Calculated properties

HSE06 run on Y₄AlS₃ (yttrium aluminum sulfide) (space group I4/mmm, No. 139), keeping the Y₄InS₃ lattice finished: elastic stiffness constant C33 = 173.4 GPa, elastic stiffness constant C44 = 36.05 GPa, Voigt-Reuss-Hill Poisson ratio ν_VRH = 0.217, aggregate compressional wave velocity VP = 5.594 km s⁻¹, transverse sound velocity vt of the polycrystalline aggregate = 3.363 km s⁻¹, Debye temperature (elastic) = 387.7 K
rev-vdW-DF2 run on At3 P1 (space group R3̄, No. 148), keeping the AsAt₃ lattice finished: elastic stiffness constant C33 = 11.52 GPa, elastic stiffness constant C44 = 7.40 GPa, Voigt-Reuss-Hill Poisson ratio ν_VRH = 0.073
PBEsol run on B1 Ga1 P2 (space group P4̄m2, No. 115) finished: elastic stiffness constant C33 = 228.6 GPa, elastic stiffness constant C44 = 100.3 GPa, Voigt-Reuss-Hill Poisson ratio ν_VRH = 0.213, empirically estimated Vickers hardness = 12.64 GPa, aggregate compressional wave velocity VP = 7.745 km s⁻¹, transverse sound velocity vt of the polycrystalline aggregate = 4.676 km s⁻¹
rev-vdW-DF2 run on Ti₂SnSe₆ (titanium tin selenide) (space group P3̄1m, No. 162), keeping the Hf₂SnSe₆ lattice finished: elastic stiffness constant C33 = 9.03 GPa, elastic stiffness constant C44 = 5.30 GPa, Voigt-Reuss-Hill Poisson ratio ν_VRH = 0.360
r²SCAN run on Al6 As5 P1 (space group R3, No. 146) finished: elastic stiffness constant C33 = 166.2 GPa, elastic stiffness constant C44 = 36.89 GPa, Voigt-Reuss-Hill Poisson ratio ν_VRH = 0.260, empirically estimated Vickers hardness = 6.800 GPa, aggregate compressional wave velocity VP = 6.297 km s⁻¹, transverse sound velocity vt of the polycrystalline aggregate = 3.588 km s⁻¹
PBEsol run on Hf-Zn-Bi compound Hf₆ZnBi₂ (space group P6̄2m, No. 189) finished: elastic stiffness constant C33 = 160.0 GPa, elastic stiffness constant C44 = 71.58 GPa, Voigt-Reuss-Hill Poisson ratio ν_VRH = 0.282, aggregate compressional wave velocity VP = 3.829 km s⁻¹, transverse sound velocity vt of the polycrystalline aggregate = 2.111 km s⁻¹, Debye temperature (elastic) = 252.5 K
r²SCAN run on LiNbO₃ (lithium niobium oxide) (space group R3m, No. 160) finished: elastic stiffness constant C33 = 198.4 GPa, elastic stiffness constant C44 = 7.52 GPa, Voigt-Reuss-Hill Poisson ratio ν_VRH = 0.405; vs expt.: LiNbO3 (R3c): Poisson's ratio 0.25
r²SCAN run on Al1 Co2 Pd2 Ti2 Zn1 (space group P4̄m2, No. 115) finished: elastic stiffness constant C33 = 241.9 GPa, elastic stiffness constant C44 = 98.11 GPa, Voigt-Reuss-Hill Poisson ratio ν_VRH = 0.337, aggregate compressional wave velocity VP = 5.828 km s⁻¹, transverse sound velocity vt of the polycrystalline aggregate = 2.893 km s⁻¹, Debye temperature (elastic) = 407.2 K